DFT results

| compound | system | functional | remark | result |
|---|---|---|---|---|
| hydroxyl-covered monoclinic HfO2(001) with a bridging OH density of 7.6 × 10¹⁴ cm⁻² | - | HSE06 ΔSCF on r²SCAN+rVV10 geometries | its lab check passed, but had no case like this; its calibration, in a metal, may not carry over | Hf 4f7/2 core-level binding energy of an interior atom about 5 Å below the surface (relative to vacuum, calibrated against one experimental peak) 21.39 eV |
| amorphous SiO2 with 4.1 OH groups/nm² | Hf atom (in ClHf; bonded to Cl, and to 3 O of the surface) of the adsorbed product of the step O-H* + (O)2HfCl2* → (O)3HfCl* + HCl (earlier: HfCl4 binds at O-H and loses Cl as HCl, then the grafted group loses Cl as HCl to another O-H), 0.69 nm⁻² coverage | r²SCAN ΔSCF on r²SCAN+rVV10 geometries | its lab check passed, but had no case like this; one small patch, and a learned potential made the glass; the surface is metastable, as it has a lower form; its calibration, in a metal, may not carry over; the product may have lower forms; less sure for a transition metal in a compound | Hf 4f7/2 core-level binding energy (CLBE, from the surface's pre-adsorption vacuum level, aligned to one measured peak) 23.24 eV |